Within PBEsol, Ni at the Σ5 (210)[001] symmetric tilt grain boundary in fcc Cu (one solute atom per 0.86 nm²) (remark: only its sign in r2SCAN was checked against measurements) is found to have a Rice-Wang change in work of separation per solute atom, solute at its most stable site on either fracture surface (negative if embrittling) of 0.01 eV. Cl at the Σ13 (431)[-111] symmetric tilt grain boundary in bcc Mo (one solute atom per 1.01 nm²) was studied in r²SCAN (remark: only its sign was checked against measurements), where its Rice-Wang change in work of separation per solute atom, solute at its most stable site on either fracture surface (negative if embrittling) equals -4.94 eV and its change in the Griffith work of interfacial separation due to the solute (most stable site on either fracture surface) equals -0.78 J/m2. F at the (11-22)[1-100] symmetric tilt grain boundary in hcp Ru (one solute atom per 0.95 nm²) was studied in PBEsol (remark: only its sign in r2SCAN was checked against measurements), where its Δ(2γ_int) per solute atom in the Rice-Wang model, solute in the as-cleaved position (negative = embrittling) equals -4.01 eV. O at the Σ11 (113)[1-10] symmetric tilt grain boundary in fcc Ir (one solute atom per 0.86 nm²) was studied in RPBE (remark: only its sign in r2SCAN was checked against measurements), where its Rice-Wang change in work of separation per solute atom, solute at its most stable site on either fracture surface (negative if embrittling) equals -3.73 eV.